Simulation summary

r²SCAN+rVV10 gives Hf in place of Al at the 180° domain wall on (21-30) in wurtzite AlN (an IDB* with a kink every 2½ cells, whose step moves those kinks, charge +1, one defect per 82 Å² of wall) (remark: not checked against measurements; uncorrected for its images' field, which can attract the wall) a binding energy to the wall (positive if they attract) of 0.025 eV and a size of its energy difference between the two domains of 0.000 eV.